Calculated properties

We ran HISS on Mg_C in cubic diamond (C) (net spin 1 μB at charge -1 and 0 μB at charge -2) (remark: such values missed their lab check) and found that its full width at half maximum of the emission band at 0 K for electron capture at charge -1 is 0.32 eV and its emission FWHM at 0 K for hole capture in charge state -2 is 0.31 eV.

When an ordered monolayer of the alcohol C8H18O (R-OH → RO* + H*, R = octyl, H* on a surface anion) on bare monoclinic ZrO2(-111) substrate (4.51 molecules per nm², 2 per cell) is calculated with optB88-vdW on rev-vdW-DF2 geometries (remark: this kind of calculation missed its lab check; such changes were mostly too negative; protons moved, so the layer isn't quite the equation's product), the surface-dipole contribution to the work function change on coating (vacuum-level step, no band bending) is -1.52 eV.

We ran DFT-HSE06 on an O vacancy with 2 N in place of 2 O beside it near the interface of amorphous HfO2 on amorphous In2O3 (1.0 Å into the amorphous HfO2 from interface 1) (remark: one site in one model; one charge is only metastable; involves a charge at which two N have bonded as N2 or its anion; the defect moves or rebonds away from this site; a nearby site is lower; a lower state of another sort isn't counted; includes a wider rearrangement of the stack; an unsure charge correction; its depth differs with its charge; this method missed its lab check) and found that its ε(+5/+4) − E_VBM, a-In2O3 is 4.26 eV.

When one CO molecule in As2Se3 glass (at one cell's lowest site, centred 2.67 Å from the nearest atom of the undisturbed glass, closest contact C to Se 3.16 Å) is calculated with PBE0-D3(BJ) on r2SCAN+rVV10 geometries (remark: not checked against measurements; a learned potential made the glass), the dissolution energy (referenced to the free gas, negative if favorable) is -0.17 eV.

We ran DFT-HSE06 on the Cl_C-Be_Si associate in 4H-SiC (in its lowest form at each charge) (remark: not checked against measurements) and found that its relaxation volume at charge +1, Fermi level at the top of the valence band is 6.8 Å³, its defect relaxation volume in charge state +1 at EF = E_CBM is 7.1 Å³, its dE_f/dε_∥ ((001) biaxial strain, tension positive, charge state +1, EF = E_VBM) is -216 meV/%, its dE_f/dε for uniaxial stress ∥ [100] (ε > 0 in tension, q = +1, EF = E_VBM, min. over orientations) is -89 meV/% and its upper limit over orientations of the formation energy vs. tensile strain slope, uniaxial stress along [100], charge +1, Fermi energy at the valence band edge is -83 meV/%.

When an ordered monolayer of the carboxylic acid C8H8O2 (R-COOH → RCOO* + ½ H2, R = benzyl) on bare Pt(111) (3.75 molecules per nm², 1 per cell) is calculated with r2SCAN+rVV10 on rev-vdW-DF2 geometries (remark: this kind of calculation missed its lab check; such changes were mostly too negative), the WF shift vs. uncoated substrate is -1.68 eV.

When an O atom (bonded to 1 Ga and 3 Zn; 3.32 Å from the defect) at an O vacancy (charge +2; the missing O was bonded to 4 Zn; nearest metals Zn at 2.4 Å, Zn at 2.5 Å, Zn at 2.7 Å, Zn at 2.8 Å and Zn at 3.2 Å) in amorphous ternary oxide containing gallium and zinc in a mole ratio of 1 to 2 is calculated with HSE06 on r2SCAN geometries (remark: such values missed their lab check; a learned potential made the glass), the oxygen-17 quadrupolar coupling C_Q is 2.25 MHz.

When an O atom (neighbours Ga at 1.81 Å (which has 4 O), In at 2.11 Å (5 O), In at 2.13 Å (5 O)) in In-Ga-Zn oxide (amorphous, 2:1:1 metal atomic ratio) (defect-free, quenched sample 5, 1 eV broadening, energy scale calibrated to ZnO's measured peak) is calculated with LAK with a full core hole on r2SCAN geometries (remark: such values missed their lab check; a learned potential made the glass), the photon energy at which the O K-edge absorption cross section first reaches 0.25 Mb is 531.76 eV, the spectral centroid Ec of the oxygen K-edge absorption in the range 528 to 548 eV is 538.67 eV, the 1st peak energy in O K-XANES (of 3 peaks) is 533.0 eV, the energy of the 2nd of 3 peaks in the O K-edge XANES is 538.0 eV and the hν at O K-edge XAS peak 3 of 3 is 543.4 eV.

When the band of the antisymmetric Hf-Cl stretch of Cl bonded to Hf (one mode per cell) at the reacting site after the step HfCl4 → HfCl3* + Cl* on adsorbate-free monoclinic WO3(001) (1.1 nm² cell) is calculated with DFT-PBEsol (remark: such values missed their lab check in r2SCAN+rVV10; the product may have lower forms), the harmonic vibrational wavenumber ν̃ is 396 cm^-1.

When the reaction SiCl3CH3* → CH3* + SiCl3* on Si-terminated Mo5Si3(110) is calculated with RPBE//rev-vdW-DF2 (remark: not checked against measurements), the surface reaction energy ΔE, each adsorbate in its own cell is 0.07 eV.

We ran r2SCAN ΔSCF on HSE06 geometries on a Si atom (bonded to 3 O at 1.66 to 1.71 Å and 1 Hf at 3.08 Å; 1.3 Å from the defect's centre; 0.7 Å into the amorphous SiO2 from the interface) at an O vacancy (charge 0; 0.6 Å into the amorphous SiO2 from the interface) in a stack of monoclinic HfO2(001) on amorphous SiO2 (remark: atoms' shifts narrowly missed their lab check; one small model of the interface; the frozen core made Si's shifts 12% too large in test molecules) and found that its Si 2p BE shift vs. the same atom without the defect is -1.37 eV.

When a TaF5 adsorbate on Si-terminated TaSi2(10-12) bearing 7.9 Cl atoms nm⁻² (1.53 nm² cell) is calculated with RPBE//rev-vdW-DF2 (remark: the same calculation in rev-vdW-DF2 missed its lab check on clean surfaces; the surface itself rearranges; the layer rearranges into a lower form than its reference; may include a further rebuilding of the surface), the binding energy to the surface (negative if bound) is 0.28 eV.

When a free-standing 0.76 nm thick (111) film of OsSi in Pm-3m (9 atomic layers, both faces Si-terminated) is calculated with RPBE on rescaled r2SCAN geometries (remark: not checked against measurements), the excess energy with respect to bulk at 0 K with diamond-cubic silicon as the reference for surplus atoms is 0.276 eV per atom and the nominal-area surface energy γ (0 K, excess atoms at the chemical potential of bulk Si in the diamond structure) is 1.30 J/m^2.

We ran HSE06 at r2SCAN's lattice on N on As's site next to a vacancy of Ga in zinc-blende GaAs in F-43m (charge -1, C3v symmetry, local vibrational mode: the highest of 2, 2-fold degenerate) (remark: the ground state's spin is unsure; the cell may be too small) and found that its vibrational wavenumber in the harmonic approximation using a cell with 64 sites and a single k point is 623 cm^-1.

We ran DFT-r2SCAN on an O vacancy in amorphous Ga-Sn oxide (Ga:Sn = 1:1) (mean over sites, Fermi level at the conduction band minimum, against ½O2) (remark: a learned potential made the glass; not checked against measurements) and found that its ΔEf (charge +2) is 2.92 eV.

We ran one-shot HSE06 on r2SCAN+rVV10 orbitals and geometries on an unsupported (-111) nanosheet comprising 6 cationic layers of m-ZrO2 (P21/c) (bare, doped with 2 Dy for Zr and 1 O vacancy per 44 Å² cell, dopants in the outermost cation layer) (remark: the same calculation in r2SCAN+rVV10 missed its lab check) and found that its segregation energy of Dy from the film's middle, negative if favorable is -0.969 eV per Dy.